- Co₃Ni₃RuTi (Amm2): PBEsol+SOC net spin moment 0.7 μB per atom
- AlNiRhMn (Pmmm), same cell size and shape as MnRhNiGa: DFT-HSE06 net spin moment 1.2 μB per atom
- Ni₃CrTe₄ (R3m), parallel spin configuration: AM05 net spin moment 0.1 μB per atom
- Pt₄MnY₂As₃ (P4̄m2), same cell size and shape as Y₂MnNi₄As₃: DFT-r2SCAN net spin moment 0.3 μB per atom
- Pb₃SnZn₂Rh₈Fe₂ (I4/mmm), +1.6% uniaxial deformation along [001], cell otherwise fixed: DFT-PBEsol net spin moment 0.5 μB per atom
- WC-type VC: DFT-r2SCAN net spin moment 0.4 μB per atom
- TiMnCo4Pb2 (P4/nmm), on the lattice of TiMnCo4Sn2: DFT-PBEsol net spin moment 0.9 μB per atom
- MnWCaP₂ (I4̄m2), -1% [100] uniaxial strain: DFT-r2SCAN net spin moment 0.6 μB per atom